Crystal & System & Functional & Remark & Workfunction [eV] \\
\hline
AuGaSSe & isolated sheet, in the InGaSSe lattice & r²SCAN+D3(BJ) & doubtful & 5.27 \\
TaSnSe2S2 & isolated sheet & r²SCAN & - & 5.28 \\